Computed values

Within optB88-vdW//r2SCAN+rVV10, the reaction WF6 → WF5* + F* at a full inhibitor layer of acetylacetone (enol) (bound by Hacac → C5H7O2* + ½ H2; 2.7 per nm²) on W (110), bare (slab cell with a surface area of 1.48 nm²) (remark: not checked against measurements; the inhibitors move aside, over an unknown barrier; the top may be a constrained point on the way into the layer) is found to have a transition-state level, with the zero of energy at the separated reactants of 0.81 eV and an increase in TS energy caused by the inhibitor, relative to the uninhibited surface, each at its best site of 2.46 eV.

The reaction N-H* + Ru(tmm)(CO)3 → N-Ru(CO)3(tmm·H)* (Ru(tmm)(CO)3 = tricarbonyl(trimethylenemethane)ruthenium) at a full inhibitor layer of pinacolborane (bound by HBpin + H* → BC6H12O2* + H2; 1.7 per nm²), less one molecule per cell, on amorphous Si3N4 film surface with NH2 and NH site densities of 4.3 and 4.3 nm⁻², respectively (at a gas pressure of 10 Pa, in a 1.16 nm² simulation cell) was studied in transition-state theory on optB88-vdW//r2SCAN+rVV10 (remark: not checked against measurements; its edge-sharing tetrahedra may be unusually reactive; one patch of a glass that a learned potential made; the slab has a lower form; with estimated vibrations), where its activation energy for reaction out of the adsorbed state from the Arrhenius equation at 250 °C equals 1.03 eV, its log10[k(250 °C)/s⁻¹] for the adsorbed precursor state reacting equals 3.3, its log10 of the backward rate constant (s⁻¹) at 250 °C equals 8.1 and its base-10 logarithm of the per-site forward rate in s⁻¹ at 250 °C, assuming no reverse reaction equals -1.8.

Within transition-state theory on optB88-vdW//r2SCAN+rVV10, HfCl4 adsorbed on a full inhibitor layer of imidazole (bound by imidazole → C3H3N2* + ½ H2; 4.4 per nm²) on Ru (0001), bare (at a gas pressure of 10 Pa, in a 1.57 nm² simulation cell) (remark: not checked against measurements; with estimated vibrations) is found to have a log10 θ_mol,eq (fractional, non-reactive) at 250 °C of 0.0.

Within ωB97M-V//r2SCAN+rVV10, the reaction HfCl4 → HfCl3* + Cl* at a full inhibitor layer of aniline (bound by aniline → aniline*; 3.3 per nm²), less one molecule per cell, on a-HfO2 surface covered with fluorine at 6.7 atoms/nm² (slab cell with a surface area of 1.19 nm²) (remark: not checked against measurements; a lower path may exist; one patch of a glass that a learned potential made; the slab has a lower form; the top may be a constrained point on the way into the layer; the top of the way in, as none of the reaction's own was located) is found to have a transition-state level, with the zero of energy at the separated reactants of -0.88 eV and an increase in TS energy caused by the inhibitor, relative to the uninhibited surface, each at its best site of 0.63 eV.

The reaction O-H* + Ru(tmm)(CO)3 → O-Ru(CO)3(tmm·H)* (Ru(tmm)(CO)3 = tricarbonyl(trimethylenemethane)ruthenium) on hydroxylated SiO2(101) in the α-cristobalite phase with 4.9 single (Q³) silanol sites per nm² (slab cell with a surface area of 1.63 nm²) was studied in r2SCAN+rVV10 (remark: not checked against measurements), where its reaction energy from the separated reactants to the adsorbed products equals -0.71 eV.

Within transition-state theory on HSE06-D3(BJ)//r2SCAN+rVV10, the reaction Ru(tmm)(CO)3 → Ru(tmm)(CO)2* + CO (Ru(tmm)(CO)3 = tricarbonyl(trimethylenemethane)ruthenium) at a full inhibitor layer of aniline (bound by aniline + OH* → C6H6N* + H2O; 3.3 per nm²), less one molecule per cell, on hexagonal La2O3(0001) surface with a hydroxyl density of 10.0 OH/nm² (at a gas pressure of 10 Pa, in a 1.20 nm² simulation cell) (remark: not checked against measurements; the slab has a lower form; the surface has many forms, and lower ones may exist; with estimated vibrations) is found to have a log10 of the net rate per site in s⁻¹ at 150 °C, ignoring competing reactions of -15.1, a log10 of the net rate per site in s⁻¹ at 250 °C, ignoring competing reactions of -12.5 and a log10 of the net rate per site in s⁻¹ at 350 °C, ignoring competing reactions of -10.7.

MoO2Cl2 adsorbed on a full inhibitor layer of bis(dimethylamino)dimethylsilane (bound by SiMe2(NMe2)2 → SiC4H12N* + C2H6N*; 1.3 per nm²), less one molecule per cell, on bare C54 TiSi2(001) surface (slab cell with a surface area of 1.57 nm²) was studied in r2SCAN+rVV10 (remark: the slab has a lower form), where its nearest-neighbour distance from the molecule's O to surface Si equals 1.80 Å, its nearest-neighbour distance from the molecule's O to surface Ti equals 1.89 Å, its nearest-neighbour distance from the molecule's Mo to surface Si equals 2.35 Å, its precursor Mo height above the top non-hydrogen atom of the undisturbed layer equals -1.4 Å and its Bader net charge of the adsorbate equals -2.30 e.

GaCl3 adsorbed on a full inhibitor layer of butanethiol (bound by BuSH → C4H9S* + ½ H2; 5.6 per nm²), less one molecule per cell, on clean TiN(100) surface (slab cell with a surface area of 1.78 nm²) was studied in transition-state theory on r2SCAN+rVV10 (remark: not checked against measurements; the reference layer relaxed to a lower form; with estimated vibrations), where its Arrhenius activation energy of molecular desorption at 250 °C equals 0.41 eV, its log10(ν_des / s⁻¹) for desorption of the intact molecule at 250 °C equals 16.2, its log10 k_des (k_des in s⁻¹) for desorption of the intact molecule at 150 °C equals 11.3, its log10 k_des (k_des in s⁻¹) for desorption of the intact molecule at 250 °C equals 12.3 and its log10 k_des (k_des in s⁻¹) for desorption of the intact molecule at 350 °C equals 12.9.

Within transition-state theory on rev-vdW-DF2//r2SCAN+rVV10, the reaction [C2H4S2]H* + HfCl4 → [C2H4S2]HfCl3* + HCl at a full inhibitor layer of 1,2-ethanedithiol (bound by ethanedithiol → C2H5S2* + ½ H2; 6.1 per nm²), less one molecule per cell, on Cu (111), bare (at a gas pressure of 10 Pa, in a 1.48 nm² simulation cell) (remark: not checked against measurements; from a constrained structure, not a true saddle; the products lie above the transition state; the reference layer relaxed to a lower form; with estimated vibrations) is found to have an activation energy for reaction out of the adsorbed state from the Arrhenius equation at 250 °C of 0.90 eV, a log10[k(250 °C)/s⁻¹] for the adsorbed precursor state reacting of 4.4 and a log10 γ (γ = reaction probability per collision) at 250 °C of -4.7.

Within transition-state theory on ωB97M-V//r2SCAN+rVV10, the reaction O-H* + HfCl4 → O-HfCl3* + HCl at a full inhibitor layer of ethanol (bound by EtOH + OH* → C2H5O* + H2O; 3.4 per nm²) on amorphous MoO3 with 4.1 OH/nm² (model of the native oxide on Mo) (at a gas pressure of 10 Pa, in a 1.46 nm² simulation cell) (remark: not checked against measurements; a structure isn't fully relaxed; from a constrained structure, not a true saddle; its electronic state is in doubt; one patch of a glass that a learned potential made; the separated products may be too high; with estimated vibrations) is found to have a log10 of the net rate per site in s⁻¹ at 150 °C, ignoring competing reactions of -1.7, a log10 of the net rate per site in s⁻¹ at 250 °C, ignoring competing reactions of 1.6 and a log10 of the net rate per site in s⁻¹ at 350 °C, ignoring competing reactions of 2.3.

The reaction MoCl5 → MoCl4* + Cl* at a full inhibitor layer of butylphosphonic acid (bound by BuPO3H2 → PC4H10O3* + H*; 2.8 per nm²) on wurtzite CoO(0001) with 5.7 bridging OH per nm² (a model of native cobalt oxide) (at a gas pressure of 10 Pa, in a 1.40 nm² simulation cell) was studied in transition-state theory on r2SCAN+rVV10 (remark: not checked against measurements; from a constrained structure, not a true saddle; with estimated vibrations), where its log10(A / s⁻¹) for the reaction from the adsorbed state at 400 °C equals 13.0 and its log10[k(400 °C)/s⁻¹] for the adsorbed precursor state reacting equals 4.3.

Within r2SCAN+rVV10, the reaction Ge-H* + MoO2Cl2 → Ge-MoO2Cl* + HCl on Si0.5Ge0.5(100)(2×1) at 1 ML H coverage (one H on each dimer atom) (slab cell with a surface area of 1.22 nm²) (remark: not checked against measurements; one random arrangement of the alloy) is found to have a reaction energy from the separated reactants to the adsorbed products of 0.13 eV, a ΔE, separated reactants → separated products of 0.45 eV and an E_des of the gaseous product of 0.33 eV.

The reaction O-[C3H9Si]* + WOCl4 → O-WCl4(O[C3H9Si])* at a full inhibitor layer of (dimethylamino)trimethylsilane (bound by SiMe3(NMe2) + H* → SiC3H9* + C2H7N; 2.7 per nm²) on a-Al2O3 slab with 7.2 surface OH per nm² (slab cell with a surface area of 1.11 nm²) was studied in rev-vdW-DF2//r2SCAN+rVV10 (remark: not checked against measurements; one patch of a glass that a learned potential made; the slab has a lower form), where its transition-state level, with the zero of energy at the separated reactants equals 0.91 eV, its ETS − EIS, with the adsorbed state as initial state (IS) equals 1.48 eV and its reaction energy from the separated reactants to the adsorbed products equals -0.72 eV.

The reaction CoCp(CO)2 → Co(C5H5)(CO)* + CO* (CoCp(CO)2 = dicarbonyl(cyclopentadienyl)cobalt) at a full inhibitor layer of aniline (bound by aniline → C6H6N* + ½ H2; 2.0 per nm²), less one molecule per cell, on Co (0001), bare (at a gas pressure of 10 Pa, in a 1.47 nm² simulation cell) was studied in transition-state theory on r2SCAN+rVV10 (remark: not checked against measurements; from a constrained structure, not a true saddle; with estimated vibrations), where its activation energy for reaction out of the adsorbed state from the Arrhenius equation at 250 °C equals 0.09 eV, its log10(A / s⁻¹) for the reaction from the adsorbed state at 250 °C equals 13.1, its log10[k(250 °C)/s⁻¹] for the adsorbed precursor state reacting equals 12.2, its log10 of the backward rate constant (s⁻¹) at 250 °C equals 5.8 and its log10 γ (γ = reaction probability per collision) at 250 °C equals 0.0.

Within HSE06-D3(BJ)//r2SCAN+rVV10, the reaction MoH(C5H5)2* + H2 → MoH2(C5H5)* + CpH on amorphous TiO2 (4.1 OH per nm²) after chemisorption of molybdenocene dihydride (MoCp2H2) as O-MoH(C5H5)2* at O-H* sites with release of H2 (slab cell with a surface area of 1.46 nm²) (remark: not checked against measurements; one patch of a glass that a learned potential made; the reference surface relaxed to a lower form; the surface rearranged as it relaxed) is found to have a reaction energy from the separated reactants to the adsorbed products of 0.24 eV, a ΔE, separated reactants → separated products of 1.02 eV and an E_des of the gaseous product of 0.78 eV.